Y3GaSe2 [C2/c] / PET-OMat-S (machine-learned potential) / E_form -1.44 eV atom⁻¹